crystal, space group, system, theory, remark, E_f [eV per atom]
Ta2Co2AlSb, I-42d, -, HSE06 hybrid DFT, doubtful: it includes the strain energy of another functional's geometry, -0.28
Ag2In, No. 141, -, PET-OMat-S (machine-learned potential), -, -0.03
MnAg7AuCu2, No. 8, -, MACE-MPA-0 (machine-learned potential), -, 0.06
LaAlS3, No. 167, -, PET-MAD-S 1.6 (machine-learned potential), -, -1.86
MoVPt2Se8, No. 3, "isolated sheet, 1 ML", r2SCAN+rVV10, doubtful, -0.44
ZrV2Te6, C2/m, -, r2SCAN+D3(BJ), -, -0.62
Ga3NPSb, No. 156, -, r2SCAN meta-GGA, -, -0.06
BaCu2AgIn, No. 107, -, PET-OMat-S (machine-learned potential), -, -0.11